Simulation summary

Pb2NiGd (P4/nmm, No. 129) / PBEsol / density: 11.42 g/cm³ / mean distance to the nearest neighbour: 2.877 Å / lattice constant a: 4.474 Å / lattice constant c: 9.160 Å / mean distance from the Pb site to its first shell of neighbours: 3.105 Å
Co3GeO4 (I-42m, No. 121) / SevenNet-0 (machine-learned potential) / elastic constant C44: 12.91 GPa / Poisson's ratio (Hill average): 0.433 / longitudinal speed of sound in a polycrystal: 4.821 km/s / transverse speed of sound in a polycrystal: 1.652 km/s / elastic Debye temperature: 242.1 K
C4O2Se4 (P2_1/c, No. 14) / PBEsol+D3(BJ) / mean electron mass: 3.72 m_e
marcasite FeS2, uniaxially strained by +2.4% along [010], zero transverse strain / optB88-vdW / mean electron mass: 1.45 m_e